Computed values

## In₄As₃Sb (P1), Sn-for-Sb substitution, 1 in 4
r2SCAN+SOC results
remark: doubtful: it includes the strain energy of another functional's geometry
energy of substitution: 1.04 eV

## 2H-WSe₂, Fe-for-W substitution, 1 in 8
GAM results
remark: doubtful: it includes the strain energy of another functional's geometry
energy of substitution: 1.95 eV

## β′-Mg₉Si₅, In-for-Mg substitution (4-fold site), 1 in 18
PET-MAD-S 1.6 (machine-learned potential) results
energy of substitution: 0.64 eV

## Ru₂GeSi (Fm3̄m), Co-for-Ru substitution, 1 in 16
DFT (PBEsol) results
energy of substitution: 0.82 eV

## 15R-SiC, S-for-C substitution (site 2 of 5), 1 in 35
TM results
remark: doubtful: it includes the strain energy of another functional's geometry
energy of substitution: 3.43 eV

## beta-PbO (Pbcm), Na substituting for Pb, 1 in 16
DFT (PBEsol) results
remark: doubtful: it includes the strain energy of another functional's geometry
energy of substitution: 0.66 eV

## Mg₆PtIn₂ (P31m), Co-for-Pt substitution, 1 in 6
r2SCAN meta-GGA results
energy of substitution: 3.04 eV

## MoNiAl10 (R-3), Co substituting for Ni, 1 in 4
PET-OMat-S (machine-learned potential) results
energy of substitution: -0.09 eV

## C40 CrSi2 (P6222), Ca substituting for Cr, 1 in 9
MS-B86bl results
remark: doubtful: it includes the strain energy of another functional's geometry
energy of substitution: 4.94 eV

## UIrSi₃ (I4mm), Pd-for-Ir substitution, 1 in 5
OFR2 results
remark: doubtful: it includes the strain energy of another functional's geometry
energy of substitution: 0.93 eV

## GeBrAt (P3m1), Se-for-At substitution, 1 in 9
HSE06 hybrid DFT results
remark: doubtful: it includes the strain energy of another functional's geometry
energy of substitution: 1.41 eV

## SrAu₃Ag₂ (P6/mmm), Cu-for-Au substitution, 1 in 18
r2SCAN+D4+SOC results
remark: doubtful: it includes the strain energy of another functional's geometry
energy of substitution: 0.50 eV